Compound & Symmetry & System & Functional & Result \\
\hline
Zr$_{3}$Re$_{2}$OsSi$_{2}$B & Amm2 & (100)-oriented surface & r2SCAN & surface energy γ 2.9 J/m^2 \\
Ti$_{6}$Ru$_{6}$OsAl & R$\bar{3}$m & - & r2SCAN & total magnetic moment per atom 0.0 μB per atom \\
HgGa2SnP4 & I-4 & - & r2SCAN+rVV10 & crystal density 5.40 g cm⁻³; ΔE vs. competing phases 36 meV per atom; cohesive energy of the solid 3.30 eV per atom \\
Sr$_{3}$V$_{2}$O$_{8}$ (strontium orthovanadate) & R$\bar{3}$m & neutral point defect v$_{\mathrm{O}}$ & r2SCAN with the RPA's correction & RPA-corrected oxygen vacancy formation energy 5.12 eV \\